Cu1 Nd1 Ni4 in Cmmm, constrained to the NdNi4Si lattice / GGA-PBEsol / density of states within about 0.2 eV of the Fermi level 2.154 states/eV per atom / spin polarisation near the Fermi level 73.26 % / largest spin moment on one atom 2.894 μB
CaFeNiSi2 in I-4m2, -2% biaxial strain in the (001) plane / GGA-PBEsol / density of states within about 0.2 eV of the Fermi level 0.453 states/eV per atom / energy relative to the unstrained cell 9.569 meV/atom / mean in-plane stress, positive in tension -5.209 GPa
Ge1 Pd3 in Fm-3m / HSE / computed band gap 0.00 eV
Hf4TiAl3 in Fmmm, +1.5% biaxial strain in the (001) plane / GGA-PBEsol / density of states within about 0.2 eV of the Fermi level 1.016 states/eV per atom / energy relative to the unstrained cell 3.600 meV/atom / mean in-plane stress, positive in tension 2.397 GPa